First-principles data

HSE06+D3 gives a sheet of Zr2SSe3 in Pmn21 (4 layers) (remark: doubtful) an electron affinity χ of 5.04 eV.

r2SCAN+rVV10 gives the (010) surface of BaPbHgO2Br2 in Cm (8.2 Å film) an electron affinity χ of 2.23 eV.

r2SCAN+rVV10 gives monoclinic ruthenium tetraphosphide (010) (4.7 Å thick film) an electron affinity χ of 5.07 eV.

LDA+U predicts that a sheet of Ta2Cr2O11 in R-3m (2 layers) has an electron affinity χ of 6.60 eV.

r2SCAN gives Sr$_{2}$CdO$_{3}$ (11-20) in P-3m1 (10.6 Å thick film) an electron affinity χ of 1.80 eV.

HSE06 predicts that CsRbAuCl (11-20) in R3m (12.0 Å thick film) has an electron affinity χ of 1.61 eV.

HSE06 gives KScO$_{2}$ (11-20) in P6$_{3}$/mmc (4.8 Å thick film) an electron affinity χ of 0.95 eV.

r2SCAN gives Hf$_{2}$PtSi$_{2}$ (100) in P4/mbm (6.3 Å thick film) an electron affinity χ of 3.69 eV.